DFT results

Crystal & Space group & Case & Theory & Remark & Isotropic ⁷³Ge hyperfine coupling a [MHz] & Axial ⁷³Ge hyperfine coupling b (A∥ = a + 2b) [MHz] \\
\hline
zinc-blende Si$_{0.5}$Ge$_{0.5}$ & F$\bar{4}$3m, cubic & V$_{\mathrm{Ge}}$ defect, an ordered alloy, charge -2, spin 1, about D2d symmetry, nucleus: Ge with 4 Si at 2.41 to 2.51 Å, 2.51 Å from the atom with the most spin, mean of 4 alike & DFT-HSE06 & a lower, rearranged state exists; the state is in doubt; the isotropic part lacks core polarization & -17.6 & -1.52 \\